Calculated properties

| compound | symmetry | system | method | remark | result |
|---|---|---|---|---|---|
| amorphous In-Ga-Zn oxide (In:Ga:Zn = 1:3:6) | - | O atom (bonded to 1 Ga and 3 Zn; 3.94 Å from the defect) at interstitial H (charge -1; as H on metal; nearest metals Zn at 1.6 Å, Zn at 1.8 Å, Ga at 2.5 Å, Zn at 3.1 Å and Zn at 3.3 Å) | HSE06 on r2SCAN geometries | such values missed their lab check; a learned potential made the glass; usually not the lowest form at this charge | ¹⁷O quadrupole coupling C_Q (eQV_zz/h) 2.90 MHz |
| an extra Zr atom in hydrogenated amorphous silicon nitride (SiN:H) with 20% H | - | charge 0, mean over cells' lowest sites | r2SCAN | not checked against measurements; the glass is a bond-switching model; the guest binds to a flaw of the glass in some cells | heat of solution relative to bulk Zr -0.93 eV; dissolution energy with respect to a free Zr atom -6.60 eV |
| In-Ga-O in the amorphous phase (In:Ga at. ratio 1:1) | - | O atom (bonded to 1 In and 2 Ga; 3.40 Å from the defect) at an O vacancy holding two H (charge 0; as two H on metals; the missing O was bonded to 3 In and 1 Ga; nearest metals In at 1.9 Å, In at 2.1 Å, Ga at 2.4 Å, In at 2.5 Å and In at 3.9 Å) | LAK on r2SCAN geometries | such values missed their lab check; a learned potential made the glass | ¹⁷O quadrupole coupling C_Q (eQV_zz/h) 5.06 MHz |
| bixbyite In2O3 | - | vanadium dopant on an In site, charge 0, spin 1, on the In site with 6 O at a mean 2.19 Å, about C2 symmetry, nucleus: In with 6 O at 2.12 to 2.25 Å, 3.82 Å from the atom with the most spin, mean of 2 alike | r2SCAN on HSE06 geometries | - | indium-115 quadrupole coupling constant eQV_zz/h -105 MHz; local spin population from Voronoi analysis 0.000 electrons |
| elementary step SiH3CH3(ads) → SiH2CH3(ads) + H(ads) on CsCl-structured RuSi(110) terminated by both Ru and Si, at CH3 precoverage of 8.2 nm⁻² | - | supercell area of 0.97 nm² | rev-vdW-DF2 | the surface itself rearranges; the layer rearranges into a higher form than its reference, and a lower one may exist | Si-H bond length in the transition state (breaking bond) 2.29 Å; magnitude of the imaginary vibrational wavenumber at the saddle point, slab kept rigid 437 cm-1; net Bader charge of the adsorbate at the transition state 0.01 e; ZPE difference between transition state and initial state -0.06 eV |
| rutile TiO2 | P42/mnm | Os on Ti's site, charge -1, spin 1/2, about C2h symmetry, nucleus: Ti with 6 O at 1.87 to 2.05 Å, 2.84 Å from the atom with the most spin, mean of 2 alike | PBEsol on HSE06 geometries | - | local spin population from Voronoi analysis -0.004 electrons |
| pre-reaction complex of the gas-phase ligand exchange WBr5 + Al(CH3)3 → W(CH3)Br4 + Al(CH3)2Br | - | multiplicity: doublet | r2SCAN-D4//ωB97X-D3(BJ) | not checked against measurements; strong spin-orbit coupling is left out | ΔH(298 K) relative to separated reactants -33.7 kJ/mol |
| amorphous In-Ga-Zn oxide (In:Ga:Zn = 4:1:1) | - | O atom (bonded to 4 In; to 5 In without the defect; 2.81 Å from the defect) at an O vacancy (charge +2; the missing O was bonded to 3 In and 2 Zn; nearest metals In at 2.3 Å, Zn at 2.5 Å, In at 2.5 Å, Zn at 2.5 Å and In at 2.6 Å) | HSE06 on r2SCAN geometries | such values missed their lab check; a learned potential made the glass; includes a lasting rearrangement of the glass | ¹⁷O quadrupole coupling C_Q (eQV_zz/h) 1.81 MHz |
| Ir(111), with a quarter layer of O in fcc hollows (2×2) | - | band of the skeletal bend at CH bonded to two C and Pt (mixed with the skeletal bend at C bonded to three C and Pt; one mode per cell) at the reacting site after the step Pt(MeCp)Me3 → C9H15Pt* + H* (Pt(MeCp)Me3 dissociates at a C-H bond of the ring's methyl), 1.0 nm² cell | r2SCAN+rVV10 | such values missed their lab check in r2SCAN+rVV10; the product may have lower forms | harmonic wavenumber 528 cm-1; harmonic frequency with H replaced by D 475 cm-1 |
| α-cristobalite SiO2(101) with 4.9 single silanols per nm² | - | C atom (in C12H31AlN3; bonded to 3 H and C; 1.6 Å above the adsorbate-free surface's top heavy atom; one of 3 alike) of reacted Al(NEt2)3 (turned into C12H31AlN3 (with H from the slab, on O)), coverage 0.61 per nm² | r2SCAN ΔSCF on r2SCAN+rVV10 geometries | not checked against measurements; other products may be lower | core-level C 1s binding-energy shift (relative to C bonded to 3 H and C in gaseous Al(NEt2)3) -0.10 eV |
| OSG network (SiCOH) of composition Si30C10O55H30 with a third as many CH3 groups as silicon atoms | - | reaction Si-O + H2S → Si-SH + H-O of one molecule with one Si-O bond, attack on Si bonded to 4 O, cleaving one typical 1.62 Å bond to O that bridges 2 Si at 136° | PBE0-D3(BJ) on r2SCAN+rVV10 geometries | the glass is a bond-switching model; the highest of 2 saddles | calculated electronic gap of the cell at k = 0 in the transition state (TS) 6.59 eV |
| the intermediate in the aqueous cleavage of the Zr-O bond of Zr(OH)3-OZr(OH)3 (a cluster model of ZrO2) by F⁻ | - | no further explicit waters, etchant at 1 mol/L, a path on which the metal first binds the new group; at this point: with the bond whole and a new group other than water on the metal | B3LYP-D4/C-PCM | - | Zr–O(leaving group) distance 2.008 Å; length of the new Zr-F bond 2.042 Å; entering group–reaction centre–leaving group bond angle 94 ° |